Computed values

With PBEsol, we obtain for CuPdSc2 (space group P4/mmm) (remark: without LO-TO splitting) an ω_max(Γ) of 274 cm-1. With r²SCAN, we obtain for BeCa2N2 (space group I4/mmm) (at the lattice parameters of Sr2BeN2) (remark: without LO-TO splitting) an ω_max(Γ) of 1094 cm-1.